When interstitial vanadium (V, which isn't a vacancy) in diamond cubic Si in Fd-3m (charge +1, spin 2, about D2d symmetry, nucleus: V with 10 Si at 2.47 to 2.75 Å, part of the defect and with the most spin) is calculated with r²SCAN on HSE06 geometries (remark: the ground state is unsure), the net unpaired spin inside the atomic Voronoi polyhedron is 2.543 electrons.